amorphous Se by r2SCAN+rVV10 (remark: a learned potential made the glass; this method failed its lab check; its conductivities tend to be low) => Allen-Feldman thermal conductivity at 600 K 0.133 W m-1 K-1
amorphous C50Si30H14B6 at 2.181 g/cm³ by r2SCAN+rVV10 (remark: a learned potential made the glass; this method failed its lab check; its conductivities tend to be low) => Allen-Feldman thermal conductivity at 100 K 0.381 W m-1 K-1, Allen-Feldman thermal conductivity at 150 K 0.593 W m-1 K-1, Allen-Feldman thermal conductivity at 200 K 0.747 W m-1 K-1, Allen-Feldman thermal conductivity at 250 K 0.855 W m-1 K-1, Allen-Feldman thermal conductivity at 400 K 1.03 W m-1 K-1, Allen-Feldman thermal conductivity at 500 K 1.08 W m-1 K-1
non-crystalline Sb₁₉Ge₁₈Se₄₅Te₁₈ by r2SCAN+rVV10 (remark: a learned potential made the glass; this method failed its lab check; its conductivities tend to be low) => Allen-Feldman thermal conductivity at 100 K 0.128 W m-1 K-1, Allen-Feldman thermal conductivity at 150 K 0.134 W m-1 K-1, Allen-Feldman thermal conductivity at 200 K 0.137 W m-1 K-1, Allen-Feldman thermal conductivity at 250 K 0.138 W m-1 K-1, Allen-Feldman thermal conductivity at 400 K 0.139 W m-1 K-1, Allen-Feldman thermal conductivity at 500 K 0.140 W m-1 K-1
non-crystalline 64.8SiO₂–23.5MgO–11.7P₂O₅ (mol%) by r2SCAN+rVV10 (remark: a learned potential made the glass; this method failed its lab check; its conductivities tend to be low) => Allen-Feldman thermal conductivity at 600 K 1.02 W m-1 K-1
non-crystalline Ge₁₇Se₈₃ by r2SCAN+rVV10 (remark: a learned potential made the glass; this method failed its lab check; its conductivities tend to be low) => Allen-Feldman thermal conductivity at 100 K 0.113 W m-1 K-1, Allen-Feldman thermal conductivity at 150 K 0.120 W m-1 K-1, Allen-Feldman thermal conductivity at 200 K 0.123 W m-1 K-1, Allen-Feldman thermal conductivity at 250 K 0.124 W m-1 K-1, Allen-Feldman thermal conductivity at 400 K 0.126 W m-1 K-1, Allen-Feldman thermal conductivity at 500 K 0.126 W m-1 K-1
non-crystalline 76.5HfO₂–23.5Nb₂O₅ (mol%) by r2SCAN+rVV10 (remark: a learned potential made the glass; this method failed its lab check; its conductivities tend to be low) => Allen-Feldman thermal conductivity at 600 K 0.940 W m-1 K-1
non-crystalline As₁₄Se₅₉Te₂₇ by r2SCAN+rVV10 (remark: a learned potential made the glass; this method failed its lab check; its conductivities tend to be low) => Allen-Feldman thermal conductivity at 600 K 0.139 W m-1 K-1
non-crystalline 95.8SiO₂–4.2P₂O₅ (mol%) by r2SCAN+rVV10 (remark: a learned potential made the glass; this method failed its lab check; its conductivities tend to be low) => Allen-Feldman thermal conductivity at 600 K 1.05 W m-1 K-1